rev-vdW-DF2 predicts that an ordered monolayer of C6H6O (R-OH → RO* + H*, R = phenyl, H* on a surface anion) on uncovered (10-10) surface of hexagonal wurtzite-type ZnO (molecules packed at 2.39 per nm², 2 to a cell) (remark: this kind of calculation missed its lab check) has an adlayer thickness from the outermost atom of the uncoated surface to that of the adsorbates, disregarding hydrogen of 3.3 Å.